{"compound": "hydrogenated a-SiCN containing 39 atom % H (Si₃₆N₂₂C₂₈H₅₄ supercell)", "system": "reaction Si-C + HCl → Si-Cl + H-C of one molecule with one Si-C bond, at one 1.92 Å bond picked for a low transition state, with the attacked Si bonded to 2 N and 2 C, and the leaving C to 1 H and 3 Si at angles of 93°, 102° and 146° to the bond", "method": "PBE0-D3(BJ) on r2SCAN+rVV10 geometries", "remark": "the glass is a bond-switching model", "calculated Γ-point band gap of the cell before the molecule is introduced [eV]": 5.49, "calculated cell bandgap at the Γ point with the molecule adjacent, prior to reaction [eV]": 5.51, "calculated HOMO–LUMO gap of the product cell at Γ [eV]": 5.44}